Calculations on a wurtzite Al₀.₇₅Sc₀.₂₅N(0001) capacitor with short-circuited V(110) electrodes (8 layers of cations, ordered alloy, minority-cation zigzag chains, bcc V electrode at the film's in-plane lattice constant, monodomain) with RPBE on r²SCAN+rVV10 geometries (remark: the same calculation in r2SCAN+rVV10 missed its lab check; the electrode is strained by up to 5.3%; an interface reacted; includes any change in the interface's bonding) yield an n-type Schottky barrier for P away from the electrode relative to P toward it of -0.54 eV.

Calculations on a short-circuited ZrB₂(0001)/Zn₀.₆₇Mg₀.₃₃O(0001)/ZrB₂(0001) capacitor with a wurtzite film and B-terminated electrodes (thickness 8 cation layers, zigzag-chain ordering of the minority cation, ZrB₂ in the AlB₂ structure strained to the film's in-plane lattice, single domain, abrupt interfaces) with LDA on r²SCAN+rVV10 geometries (remark: the same calculation in r2SCAN+rVV10 missed its lab check; carriers spilled into the film in r2SCAN+rVV10, so barriers and fields reflect a pinned band edge, not the interface; includes any change in the interface's bonding) yield an n-type Schottky barrier for P away from the electrode relative to P toward it of -1.92 eV.

With RPBE on r²SCAN+rVV10 geometries, we obtain for an MFM capacitor at V = 0 (film: Pca21 HfO₂ (001), both electrodes: TiN (111) with Ti termination) (8 cation planes thick, rock-salt TiN strained to fit the film, abrupt single-domain model, polarization counted from cubic fluorite, with 1/2 O added and 1/2 H added for each outermost cation at its top interface, at the top electrode) (remark: the same calculation in r2SCAN+rVV10 missed its lab check; includes any change in the interface's bonding) an n-type Schottky barrier for P away from the electrode relative to P toward it of -0.05 eV.

Calculations on a zero-bias MIM junction of FE Hf₀.₅Zr₀.₅O₂(001) (Pca2_1) with Mo(110) on both sides (8 cation planes thick, ordered alloy, bcc Mo strained to fit the film, abrupt single-domain model, polarization counted from cubic fluorite, with Zr in place of all the outermost cations at its top interface, at the top electrode) with PBEsol with a finer k-mesh on r²SCAN+rVV10 geometries (remark: the same calculation in r2SCAN+rVV10 missed its lab check; includes any change in the interface's bonding) yield an n-type Schottky barrier for P away from the electrode relative to P toward it of -0.38 eV.

With PBEsol with a finer k-mesh on r²SCAN+rVV10 geometries, we obtain for a zero-bias MIM junction of FE HfO₂(001) (Pca2_1) with W(110) on both sides (8 cation planes thick, bcc W strained to fit the film, abrupt single-domain model, polarization counted from cubic fluorite, with 1/2 O added for each outermost cation at its top interface, at the bottom electrode) (remark: the same calculation in r2SCAN+rVV10 missed its lab check; includes any change in the interface's bonding) an n-type Schottky barrier for P away from the electrode relative to P toward it of -0.47 eV.

With PBEsol with a finer k-mesh on r²SCAN+rVV10 geometries, we obtain for a shorted capacitor of polar (Pca21) ZrO2 (001) between W(110) electrodes (8 cation planes thick, bcc W strained to fit the film, abrupt single-domain model, polarization counted from cubic fluorite, with 1/2 N added for each outermost cation at its top interface, at the top electrode) (remark: the same calculation in r2SCAN+rVV10 missed its lab check; includes any change in the interface's bonding) an n-type Schottky barrier for P away from the electrode relative to P toward it of -0.01 eV.

Calculations on a shorted capacitor of wurtzite ZnO (0001) between N-ended ZrN(111) electrodes (8 cation planes thick, rock-salt ZrN strained to fit the film, abrupt single-domain model) with r²SCAN+rVV10 (remark: this method missed its lab check; carriers spilled into the film in r2SCAN+rVV10, so barriers and fields reflect a pinned band edge, not the interface; includes any change in the interface's bonding) yield an n-type Schottky barrier for P away from the electrode relative to P toward it of 1.45 eV and an effective charge-screening length l_eff of 0.083 Å.

Calculations on a shorted capacitor of wurtzite Al0.67Sc0.33N (0001) between Pt(111) electrodes (8 cation planes thick, ordered alloy with zigzag chains of the rarer cation, fcc Pt strained to fit the film, abrupt single-domain model, with Ta in place of the metal of the electrode's first plane at its top interface, at the bottom electrode) with RPBE on r²SCAN+rVV10 geometries (remark: the same calculation in r2SCAN+rVV10 missed its lab check; an electrode reconstructed; includes any change in the interface's bonding) yield an n-type Schottky barrier for P away from the electrode relative to P toward it of -0.38 eV.